At the DFT-r2SCAN level, a neutral vacant Pd site (VPd) (next to 4 Nb and 8 Pd) in CuNbPd$_{6}$ in P4/mmm (periodic cell with 32 atoms) shows an average outward relaxation of the first-neighbor shell around the defect of -0.057 Å and a largest atomic shift in the host crystal of 0.072 Å. At the DFT-PBEsol level, a neutral Fe vacancy (site 5 of 7) in MnFe11Pt2Pd2 in Amm2 (32-atom cell) shows an average outward relaxation of the first-neighbor shell around the defect of -0.033 Å and a largest atomic shift in the host crystal of 0.181 Å. At the DFT-r2SCAN level, a neutral vacant In site (VIn) (site 1 of 2) in Al$_{4}$As$_{7}$GaIn$_{2}$ in R3m (periodic cell with 42 atoms) shows an average outward relaxation of the first-neighbor shell around the defect of -0.303 Å and a largest atomic shift in the host crystal of 0.434 Å. At the DFT-r2SCAN level, a neutral Ge antisite on the Mo site (GeMo) in ordered W$_{0.5}$Mo$_{0.5}$Ge$_{0.5}$Si$_{1.5}$ in P4/mmm (periodic cell with 48 atoms) shows an average outward relaxation of the first-neighbor shell around the defect of 0.075 Å and a largest atomic shift in the host crystal of 0.123 Å. According to DFT-PBEsol, a neutral Np-on-Al antisite in NpAl3 in Pm-3m (32-atom cell) has an average outward relaxation of the first-neighbor shell around the defect of -0.034 Å and a largest atomic shift in the host crystal of 0.366 Å. At the DFT-r2SCAN level, a neutral vacant In site (VIn) (site 1 of 3) in ordered In$_{0.375}$Ga$_{0.625}$As in Pm (periodic cell with 32 atoms) shows an average outward relaxation of the first-neighbor shell around the defect of -0.226 Å and a largest atomic shift in the host crystal of 0.302 Å. At the HSE06+D3 level, a neutral vacant I site (VI) in H$_{6}$CdI$_{2}$C$_{2}$N$_{2}$O$_{2}$ in P$\bar{1}$ (periodic cell with 30 atoms) shows an average outward relaxation of the first-neighbor shell around the defect of -0.104 Å and a largest atomic shift in the host crystal of 0.846 Å. According to DFT-r2SCAN, a neutral vacant O site (VO) (5-fold site) in CaO$_{2}$Zn in Pnma (periodic cell with 32 atoms) (remark: doubtful: the result may have an error that comes from the set-up or the analysis) has an average outward relaxation of the first-neighbor shell around the defect of -0.231 Å.